When a sheet of WMoSe4 [C2/m] (1 layer) is calculated with r²SCAN+rVV10, the EA is 3.87 eV.